Computed values

| Crystal | System | Functional | Remark | Mo 3d5/2 XPS shift due to initial-state effects, relative to Mo with 6 bonded F neighbors in MoF6 vapor [eV] |
|---|---|---|---|---|
| amorphous InGaZnO4 surface at a coverage of 6.9 OH per nm² | Mo atom (in F4HMoO; bonded to 4 F and O, and to 2 O of the surface) of the adsorbed product of the step O-MoF5* + H2O → O-MoF4(OH)* + HF (earlier: MoF6 binds at O-H and loses F as HF), coverage 0.86 per nm² | r2SCAN ΔSCF on r2SCAN+rVV10 geometries | not checked against measurements; one small patch, and a learned potential made the glass; the surface is metastable, as it has a lower form; the product may have lower forms; less sure for a transition metal in a compound | -2.36 |